{"compound": "orthorhombic NaZnGa", "space_group": "Imm2", "method": "DFT-r2SCAN", "London magnetic penetration depth of the defect-free crystal (r2SCAN plus any SOC correction) [nm]": 49, "clean-limit coherence length (r2SCAN, with any SOC correction) [nm]": 5655, "r2SCAN λ⟨ω²⟩ with spin-orbit correction where applied [meV²]": 79, "ω_log [meV]": 11.2}
{"compound": "tetragonal ZrTi2Ga4", "space_group": "I4/mmm", "method": "DFT-r2SCAN", "London magnetic penetration depth of the defect-free crystal (r2SCAN plus any SOC correction) [nm]": 60, "clean-limit coherence length (r2SCAN, with any SOC correction) [nm]": 634, "product λ⟨ω²⟩ of EPC constant and mean square phonon frequency [meV²]": 182.9, "logarithmic average phonon frequency ω_log in r2SCAN, including any spin-orbit correction [meV]": 15.9}
{"compound": "Y2MgPd2", "space_group": "P4/mbm", "method": "DFT-r2SCAN", "London magnetic penetration depth of the defect-free crystal (r2SCAN plus any SOC correction) [nm]": 61, "clean-limit coherence length (r2SCAN, with any SOC correction) [nm]": 817, "product λ⟨ω²⟩ of EPC constant and mean square phonon frequency [meV²]": 81.3, "logarithmic average phonon frequency ω_log in r2SCAN, including any spin-orbit correction [meV]": 10.5}
{"compound": "orthorhombic ScNiSi", "space_group": "Pnma", "method": "DFT-r2SCAN", "London magnetic penetration depth of the defect-free crystal (r2SCAN plus any SOC correction) [nm]": 68, "clean-limit coherence length (r2SCAN, with any SOC correction) [nm]": 2712, "r2SCAN λ⟨ω²⟩ with spin-orbit correction where applied [meV²]": 202, "ω_log [meV]": 19.9}
{"compound": "orthorhombic Ti3AlO", "space_group": "Cmcm", "method": "DFT-r2SCAN", "London magnetic penetration depth of the defect-free crystal (r2SCAN plus any SOC correction) [nm]": 77, "clean-limit coherence length (r2SCAN, with any SOC correction) [nm]": 687, "r2SCAN λ⟨ω²⟩ with spin-orbit correction where applied [meV²]": 366, "ω_log [meV]": 24.9}
{"compound": "orthorhombic Sr2Pd3As3", "space_group": "Immm", "method": "DFT-r2SCAN", "London magnetic penetration depth of the defect-free crystal (r2SCAN plus any SOC correction) [nm]": 72, "clean-limit coherence length (r2SCAN, with any SOC correction) [nm]": 1321, "r2SCAN λ⟨ω²⟩ with spin-orbit correction where applied [meV²]": 85, "ω_log [meV]": 10.9}
{"compound": "La2Ag5Cd5", "space_group": "Pmmm", "method": "DFT-r2SCAN", "London magnetic penetration depth of the defect-free crystal (r2SCAN plus any SOC correction) [nm]": 54, "clean-limit coherence length (r2SCAN, with any SOC correction) [nm]": 978, "r2SCAN λ⟨ω²⟩ with spin-orbit correction where applied [meV²]": 42, "logarithmic average phonon frequency ω_log in r2SCAN, including any spin-orbit correction [meV]": 7.8}
{"compound": "monoclinic Mo3Al2Si4", "space_group": "C2", "method": "DFT-r2SCAN", "London magnetic penetration depth of the defect-free crystal (r2SCAN plus any SOC correction) [nm]": 89, "clean-limit coherence length (r2SCAN, with any SOC correction) [nm]": 408, "r2SCAN λ⟨ω²⟩ with spin-orbit correction where applied [meV²]": 444, "logarithmic average phonon frequency ω_log in r2SCAN, including any spin-orbit correction [meV]": 29.5}
{"compound": "BaRh2Ga3", "space_group": "Cmcm", "method": "DFT-r2SCAN", "London magnetic penetration depth of the defect-free crystal (r2SCAN plus any SOC correction) [nm]": 70, "clean-limit coherence length (r2SCAN, with any SOC correction) [nm]": 1903, "r2SCAN λ⟨ω²⟩ with spin-orbit correction where applied [meV²]": 92, "logarithmic average phonon frequency ω_log in r2SCAN, including any spin-orbit correction [meV]": 12.8}
{"compound": "Nb4SiC2", "space_group": "Cmcm", "method": "DFT-r2SCAN", "London magnetic penetration depth of the defect-free crystal (r2SCAN plus any SOC correction) [nm]": 78, "ξ_0 (clean limit) [nm]": 574, "r2SCAN λ⟨ω²⟩ with spin-orbit correction where applied [meV²]": 496, "logarithmic average phonon frequency ω_log in r2SCAN, including any spin-orbit correction [meV]": 24.2}
{"compound": "monoclinic Sr3Ga3Al", "space_group": "C2/m", "method": "DFT-r2SCAN", "London magnetic penetration depth of the defect-free crystal (r2SCAN plus any SOC correction) [nm]": 116, "clean-limit coherence length (r2SCAN, with any SOC correction) [nm]": 605, "r2SCAN λ⟨ω²⟩ with spin-orbit correction where applied [meV²]": 87, "logarithmic average phonon frequency ω_log in r2SCAN, including any spin-orbit correction [meV]": 10.7}
{"compound": "Rh3In2S2", "space_group": "R-3m", "method": "DFT-r2SCAN", "London magnetic penetration depth of the defect-free crystal (r2SCAN plus any SOC correction) [nm]": 78, "clean-limit coherence length (r2SCAN, with any SOC correction) [nm]": 648, "product λ⟨ω²⟩ of EPC constant and mean square phonon frequency [meV²]": 157.3, "logarithmic average phonon frequency ω_log in r2SCAN, including any spin-orbit correction [meV]": 14.4}